Calculations on CsSn2Br5 in I4/mcm (-3% uniaxial strain along [110]) with DFT-PBEsol (remark: doubtful) yield a m_e* of 0.40 m_e.
With DFT-r2SCAN, we obtain for Nb4Mo3Ni2 in P-3m1 (on the lattice of Nb4Mo3Ru2) a DOS near E_F (about ±0.2 eV) of 1.146 states/eV per atom.
With DFT-r2SCAN, we obtain for orthorhombic Cr₂B₃ in Cmcm (+1.2% shear deformation between [100] and [001]) a computed band gap of 0.0 eV.
Calculations on monoclinic Sn₄Ge₂S₃Te₃ in P2/m with DFT-r2SCAN yield a volume per atom of 27 Å³/atom.
With SevenNet-l3i5 (machine-learned potential), we obtain for Cu6AlSn in P-6m2 (on the lattice of Cu6InSn) an incompressibility of 84 GPa.
With DFT-PBEsol, we obtain for hexagonal Fe₃Ni in P6₃/mmc (P = 8 GPa) a DOS near E_F (about ±0.2 eV) of 1.710 states/eV per atom, a spin polarisation near the Fermi level of 58.48 % and a maximum site-projected spin moment of 0.900 μB.
With HSE06+D3(BJ), we obtain for hexagonal NiSe₂ in P6₃mc a computed band gap of 0.0 eV.
With DFT-PBEsol, we obtain for trigonal Co₅Ni₂Si₂Ge₂ in P3m1 a net magnetization of 0.0 μB/atom.